Calculated properties

LDA run on AgGe (Cmcm, orthorhombic) finished: density of states within about 0.2 eV of the Fermi level = 0.354 states/eV per atom
PBEsol run on PtAlSi (F-43m, cubic), on the lattice of PtGaSi finished: density of states within about 0.2 eV of the Fermi level = 0.340 states/eV per atom, mean Fermi velocity = 9.101 10⁵ m/s, Drude plasma energy (mean over directions) = 7.037 eV, resistivity times mean free path, ρλ (mean over directions) = 9.950 10⁻¹⁶ Ω m²
rSCAN run on molybdenum monoarsenide (MoAs) (P-6m2, hexagonal), -3% uniaxial strain along [0001], other dimensions held finished: density of states within about 0.2 eV of the Fermi level = 0.456 states/eV per atom, mean Fermi velocity = 5.374 10⁵ m/s, energy relative to the unstrained cell = 20.54 meV/atom, uniaxial stress, positive in tension = -13.98 GPa
HSE06 run on Sc2Pb (P63/mmc, hexagonal), on the lattice of Sc2Sn finished: density of states within about 0.2 eV of the Fermi level = 1.151 states/eV per atom